According to RPBE, germanium diffusion in bulk face-centered cubic copper (remark: the same calculation in r2SCAN missed its lab check) has an activation energy including any defect formation of 1.52 eV. At the DFT-r2SCAN level, Mo self-diffusion along the Σ5 (310)[001] symmetric tilt grain boundary in bcc Mo (remark: this method missed its lab check) shows an activation energy including any defect formation (along [001]) of 2.21 eV, an activation energy including any defect formation (along [1-30]) of 3.18 eV and an activation energy in the easiest direction minus the bulk's of -2.21 eV. According to RPBE, N diffusion along the Σ3 (111)[1-10] symmetric tilt grain boundary in fcc Rh (remark: the same calculation in r2SCAN missed its lab check) has an activation energy including any defect formation (along [1-10]) of 0.99 eV, an activation energy including any defect formation (along [11-2]) of 0.99 eV, an activation energy in the easiest direction minus the bulk's of -0.14 eV and an activation energy in the easiest direction minus the bulk's, plus the segregation energy of -0.14 eV. According to DFT-PBEsol, grain boundary diffusion of Pd along the Σ5 (310)[001] symmetric tilt grain boundary in fcc Au (remark: the same calculation in r2SCAN missed its lab check) has an activation energy including any defect formation (along [001]) of 1.16 eV and an activation energy including any defect formation (along [1-30]) of 1.27 eV.